DFT results

C-type (bixbyite) Y2O3(111) without adsorbates, surface Y atom (bonded to 5 O, and to F of the adsorbate; 1.2 Å below the adsorbate-free surface's top heavy atom) beside reacted hexafluoroacetylacetone (enol) (split into C5HF6O2 (on Y) and H (on O)), areal coverage of 0.52 per square nanometer | r²SCAN ΔSCF on r²SCAN+rVV10 geometries (remark: its lab check passed, but had no case like this; other products may be lower; less sure for a transition metal in a compound) | XPS chemical shift of Y 3d5/2 from the substrate component: 0.23 eV | initial-state component of the Y 3d5/2 binding energy shift with respect to the substrate line: 0.19 eV | Y 3d5/2 XPS shift due to final-state effects, measured from the substrate's own peak: 0.04 eV